First-principles data

Within PET-OMat-S (machine-learned potential), the neutral V_Ni defect in orthorhombic NiBa₄ (space group Fdd2, No. 43) (Ni-rich limit, 30-atom supercell) is found to have a ΔE_f of -0.02 eV. Within hybrid DFT (HSE06), the neutral V_Rh defect in tetragonal PdRh₂Sb (space group I4/mmm, No. 139) (vs. pure elements, 32 atoms/cell) (remark: doubtful: it includes the strain energy of another functional's geometry) is found to have a ΔE_f of 0.40 eV. Within OFR2, the neutral V_Cd defect (site 1 of 2) in orthorhombic Cd₃Mg₂S₅ (space group Imm2, No. 44) (vs. pure elements, 30 atoms/cell) (remark: doubtful: it includes the strain energy of another functional's geometry) is found to have a ΔE_f of 4.44 eV. Within DFT (r2SCAN), the neutral V_Te defect (site 2 of 7) in monoclinic Zn₇HgSeTe₇ (space group Pm, No. 6) (vs. pure elements, 32 atoms/cell) is found to have a ΔE_f of 3.26 eV. The neutral Cᵢ defect in tetragonal In₇MgSr₂ (space group P4̄m2, No. 115) (vs. pure elements, 30 atoms/cell) was studied in vdW-DF (remark: doubtful: it includes the strain energy of another functional's geometry), where its ΔE_f equals 3.23 eV. The neutral V_Ta defect in tetragonal IrNbTa₂ (space group P4₂/mmc, No. 131) (vs. pure elements, 32 atoms/cell) was studied in r2SCAN+SOC (remark: doubtful: it includes the strain energy of another functional's geometry), where its ΔE_f equals 3.51 eV. The neutral C_N defect in orthorhombic C₃N (space group Cmmm, No. 65) (C-rich limit, 32-atom supercell) was studied in rev-vdW-DF2 (remark: doubtful: it includes the strain energy of another functional's geometry), where its ΔE_f equals 3.27 eV. The neutral V_Al defect (site 1 of 3) in monoclinic Al₃Ga₄As₆Sb (space group Cm, No. 8) (vs. pure elements, 56 atoms/cell) was studied in hybrid DFT (HSE06) (remark: doubtful: it includes the strain energy of another functional's geometry), where its ΔE_f equals 3.93 eV. A neutral Mg-on-Zn antisite in MgZn2Te3 (space group I-4m2) (30-atom cell, from the pure elements) was studied in SevenNet-0 (machine-learned potential), where its ΔE_f equals -0.81 eV. The neutral Inᵢ defect in trigonal In₄Au₃Sb₂ (space group P3m1, No. 156) (vs. pure elements, 36 atoms/cell) was studied in DFT (r2SCAN) (remark: doubtful: the cell, or its vacuum, may be too small for this result), where its ΔE_f equals 1.61 eV. The neutral Liᵢ defect in trigonal Al₄As₃Sb (space group P3m1, No. 156) (vs. pure elements, 64 atoms/cell) was studied in PET-MAD-S 1.6+D3(BJ) (machine-learned potential), where its ΔE_f equals -0.60 eV. Within DFT (PBEsol), the neutral Ru_Sc defect in cubic IrRuTaSc (space group F4̄3m, No. 216) (vs. pure elements, 32 atoms/cell) is found to have a ΔE_f of 1.62 eV. The neutral V_Hf defect in tetragonal ZnRuHf₂ (space group P4/mmm, No. 123) (vs. pure elements, 32 atoms/cell) was studied in DFT (r2SCAN), where its ΔE_f equals 2.67 eV. Within MS-B86bl, a neutral La-on-Al antisite (site 1 of 3) in La2AgCu3Al4 (space group P-4m2) (30-atom cell, from the pure elements) (remark: doubtful: it includes the strain energy of another functional's geometry) is found to have a ΔE_f of 1.65 eV. Within DFT (PBEsol), a neutral S-on-Sn antisite (next to 4 S and 2 Se) in TiSn3S6Se2 (space group C2) (24-atom cell, from the pure elements) is found to have a ΔE_f of 2.01 eV. Within PET-OMat-S (machine-learned potential), the neutral Fe_Mn defect (14-fold site) in tetragonal Fe₄Mn₈Y (space group I4/mmm, No. 139) (vs. pure elements, 26 atoms/cell) is found to have a ΔE_f of 0.21 eV.